Calculated properties

Q: What does r2SCAN molecular dynamics give for the recoil ejection of Hf from the surface of rearranged form of bare monoclinic HfO2(001), then modified (O replaced by 2 Br: 0.9 per nm²) (kick along the outward normal to the Hf atom, which has 5 Hf-O and 1 Hf-Br bonds to the surface and lies 1.92 Å below the highest atom, 1.06 nm² cell at 0 K, one trajectory after a recoil of 14.96 eV) (remark: may be off, as the trajectory didn't conserve energy well)?
A: The gain in potential energy (at 132.54 fs) is 10.72 eV, the gain in potential energy (at 175.61 fs) is 11.01 eV, the gain in potential energy (at 230.59 fs) is 11.20 eV, the gain in potential energy (at 283.27 fs) is 11.78 eV and the gain in potential energy (at 346.27 fs) is 11.48 eV.